GGA-PBEsol gives CsRuO3 [P21/c, monoclinic] (remark: not the ground state) an average distance from the Cs site to its 5 nearest neighbors of 3.121 angstrom.